DFT results

- Ge4SeS3 in P-1, no. 2, interstitial Ta atom (Ta_i), an ordered alloy: r2SCAN+rVV10 (remark: this charge state isn't settled) distance between Ta and its nearest neighbor S in the -1 charge state 2.50 Å, distance between Ta and its nearest neighbor S in the -2 charge state 2.50 Å